DFT results

Calculations on an ordered monolayer of the alkene C14H28 (Si-H* + R-CH=CH2 → Si-CH2CH2R*, R = dodecyl) on Si(110):H (1 H per topmost Si) (packing density 3.19 molecules/nm², 2 per supercell) with rev-vdW-DF2 (remark: this kind of calculation missed its lab check; such tilts were far too large) yield an average angle between the molecular tails and the surface normal of 55.5 deg.
Calculations on an ordered monolayer of the sulfonic acid C4H10O3S (R-SO3H → RSO3* + ½ H2, R = butyl) on bare Al(111) (4.15 molecules per nm², 2 per cell) with rev-vdW-DF2 (remark: this kind of calculation missed its lab check; such tilts were far too large) yield an average angle between the molecular tails and the surface normal of 36.5 deg.
With rev-vdW-DF2, we obtain for an ordered monolayer of the alcohol C18H38O (R-OH → RO* + H*, R = octadecyl, H* on a surface anion) on clean rutile TiO<sub>2</sub> (110) surface (packing density 5.23 molecules/nm², 2 per supercell) (remark: this kind of calculation missed its lab check; sensitive to the slab's thickness; such tilts were far too large; not every molecule is bonded to the surface; protons moved, so the layer isn't quite the equation's product) an average angle between the molecular tails and the surface normal of 17 deg.
With rev-vdW-DF2, we obtain for an ordered monolayer of the carboxylic acid C7H6O2 (R-COOH → RCOO* + ½ H2, R = phenyl) on clean (100) facet of ZrN (packing density 3.82 molecules/nm², 2 per supercell) (remark: this kind of calculation missed its lab check; such tilts were far too large) an average angle between the molecular tails and the surface normal of 0.0 deg.